Computed values

orthorhombic Zr-Pd-Au-Al compound ZrPdAuAl (space group No. 44)
functional: AM05
remark: doubtful: it includes the strain energy of another functional's geometry
E_mix (ref. ZrAu₂Al and ZrPd₂Al, both Fm3̄m): -4.051 meV per atom